Simulation summary

Formula	Symmetry	Method	Result
K3MoF8	C2/c	r²SCAN+U	nearest-neighbour Mo–F distance 1.99 Å; nearest-neighbour K–F distance 2.59 Å
Mg2Cu4Zn3	C2/m	r2SCAN	unscreened plasma energy of the conduction electrons 7.96 eV; smallest principal Drude plasma energy ħω_p 7.57 eV; lowest bulk plasmon energy 12.65 eV; −ε′/ε″ (633 nm) 0.71; opaque-surface solar absorptance α_sol 24 %; luminous transmittance of a 10 nm thick film 29 %
C9H10BF3N3P	P21	r²SCAN+rVV10	elastic modulus c11 12.7 GPa; elastic modulus c12 10.7 GPa; elastic modulus c13 8.4 GPa; elastic modulus c22 24.4 GPa; elastic modulus c23 13.8 GPa; elastic modulus c33 23.1 GPa
BaYCo4O7 (Y-114)	Cmc21	r²SCAN+U	ρ_calc 5.34 g/cm³
Ca3Pt7Zn2	R-3m	r2SCAN	bulk modulus 145 GPa
Ni7Sn	Fm-3m	r²SCAN+SOC	μ₀M_spin 0.46 T
Ba5SiBi2	Pnma	r²SCAN+rVV10	effective electron mass in the b direction 0.56 m_0; electron effective mass along c 0.91 m_0; conduction-band effective mass along a 1.2 m_0
Ba2CaLaS4	P2/m	r²SCAN+rVV10	ε′(633 nm) 2.5; imaginary part of the relative permittivity at 633 nm 0.71